Al₂NP (112̄0) in P3m1, #156, 5.2 Å slab by DFT-PBE -> surface energy 0.67 J m⁻²
BiTlTe₂, slab model of the (112̄0) surface, about 11 Å thick, with lutetium in place of the outermost bismuth by HSEsol -> computed energy band gap 0.81 eV
ordered Al₀.₅Ga₁.₅O₃ in Cm, #8 by PET-OMAD-S+D3(BJ) (machine-learned potential) -> mixing enthalpy with respect to C2/m Al₂O₃ and C2/m Ga₂O₃ -4.637 meV atom⁻¹
ordered WSe₁.₅S₀.₅ in Cm, #8, ultrathin sheet, 1L nanosheet by DFT (LDA) (remark: doubtful) -> ionisation energy 5.36 eV
cristobalite-type BAsO₄ in I4̄, #82, V(O)× defect, 30-atom cell, chemical potentials of the pure elements by DFT-r2SCAN -> ΔE_f 2.58 eV
AlAgTe₂ in Pm, #6, Ni(Ag) defect (site 2 of 4), on 1 of 8 sublattice sites by DFT-r2SCAN -> DOS within ~0.4 eV of E_F 0.416 states/eV per atom
TaTiGe₂Si₂ (110) in F222, #22, 4.2 Å slab by DFT-PBEsol -> average nearest-neighbor distance 2.555 Å, separation of the film's two opposite outermost atomic planes 3.044 Å, separation of the closest pair of atoms 2.505 Å
ordered VMo₄Ge₁.₅Si₁.₅ in C2, #5 by DFT-r2SCAN -> DOS within ~0.4 eV of E_F 0.590 states/eV per atom
ordered Ga₀.₆Al₀.₄N in Cm, #8, Cd(Al) defect (site 1 of 2), on 1 of 6 sublattice sites by PET-OMat-S (machine-learned potential) -> energy of substitution 5.19 eV
ZnSrBaTeO₆ in F4̄3m, #216 by DFT-PBEsol -> density ρ 6.602 g/cm³, average nearest-neighbor distance 2.127 Å, a-axis lattice constant 8.026 Å, average distance from Ba to its 12 nearest neighbors 2.839 Å, average distance from Sr to its 12 nearest neighbors 2.839 Å
PtTe in R3̄m, #166, V(Te)× defect, 28 atoms/cell by r²SCAN+rVV10 -> DOS within ~0.4 eV of E_F 0.473 states/eV per atom
monoclinic InSe in C2/m, sheet, 1 layer by DFT (LDA) -> ionisation energy 5.64 eV
ordered Ga₁.₅Al₀.₅S₃ (010) in Cm, #8, 7.3 Å slab by DFT-PBE (remark: doubtful: the cells may differ in a second way, such as a distortion that only some of them made, so their differences needn't come from the stated change) -> CBM depth below vacuum 4.06 eV
ordered Pt₅InAs₀.₅P₀.₅ in Pmmm, #47, As(In)× defect, 28-atom cell, chemical potentials of the pure elements by r²SCAN+rVV10 (remark: doubtful: it includes the strain energy of another functional's geometry) -> ΔE_f 2.34 eV
ScInGa2O6 in R3, Zn substituting for Ga (site 2 of 2), 25% Zn by DFT-PBEsol -> a-axis lattice constant 5.220 Å, c-axis lattice parameter 13.99 Å, mean dopant-site bond length (CN = 6) 2.095 Å, atomic volume change ΔΩ/Ω_0 1.127 %
CaFCl in P6₃/mmc, #194, V(F)× defect, 24-atom cell, chemical potentials of the pure elements by RPBE (remark: doubtful: it includes the strain energy of another functional's geometry) -> ΔE_f 6.08 eV